PET-OMAD-S (machine-learned potential) predicts that a (100) slab of lead dibromide (PbBr2) (P42/mnm, tetragonal) (film 10.6 angstroms in thickness) has an E_surf of 0.15 J/m^2.
vdW-DF-cx predicts that a (111) slab of titanium (Ti) (Fm-3m, cubic) (film 4.7 angstroms in thickness) (remark: doubtful: it includes the strain energy of another functional's geometry) has an E_surf of 2.03 J/m^2. Experimentally, Ti (P63/mmc) has a mean surface energy of 1.7 J/m².